Computed values

With rev-vdW-DF2, we obtain for an ordered monolayer of the thiol C11H22S (R-SH → RS* + ½ H2, R = undec-10-enyl) on (111) face of bare copper (4.55 molecules per nm², 1 per cell) (remark: this kind of calculation missed its lab check; without the metal adatoms that real thiolates bind; such changes were mostly too negative) a ΔWF upon coating of -0.78 eV.